Calculated properties

ordered Si0.5Sn0.5 (No. 58) was studied in revPBE0, where its calculated energy gap equals 1.54 eV. TaAu2 (No. 139) was studied in TM, where its calculated energy gap equals 0.00 eV. Within DD-r²SCANH+SOC, LiRhS2 (No. 164) (under +3% shear between [0001] and [1-100]) is found to have a calculated energy gap of 1.64 eV. CoS (F-43m) was studied in r²SCAN+SOC, where its calculated energy gap equals 0.00 eV.